DFT results

r2SCAN on HSE06 geometries run on 4H-silicon carbide, phosphorus replacing carbon complexed with magnesium replacing silicon, 4H polytype, charge +2, spin 3/2, on the quasi-cubic site of C and the quasi-cubic site of Si, about C3v symmetry, nucleus: C with 4 Si at 1.85 to 1.89 Å, 2.97 Å from the atom with the most spin, mean of 6 alike (remark: in a test radical the isotropic part was over 25% off the all-electron value) finished: carbon-13 contact hyperfine coupling = 1.61 MHz, ¹³C anisotropic hyperfine parameter b (A∥ = a + 2b) = 0.91 MHz
PBEsol on HSE06 geometries run on carbon in #227, substitutional sulfur, charge -1, spin 1/2, about C2v symmetry, nucleus: C with 4 C at 1.52 to 1.55 Å, 2.54 Å from the atom with the most spin, mean of 2 alike (remark: probably depends on the cell's size) finished: carbon-13 contact hyperfine coupling = 26.7 MHz, ¹³C anisotropic hyperfine parameter b (A∥ = a + 2b) = 0.54 MHz, atomic spin population (Voronoi partitioning) = 0.010 electrons